First-principles data

| crystal | symmetry | system | method | remark | energy relative to the ferromagnetic start [meV per Mn atom] |
|---|---|---|---|---|---|
| MgPtMnO4 | Imma | no spin | PBE+U | doubtful: it includes the strain energy of another functional's geometry | 3555 |
| trigonal CdMnSSe | P3m1 | spin polarisation off | PW91+U | doubtful: it includes the strain energy of another functional's geometry | 4395 |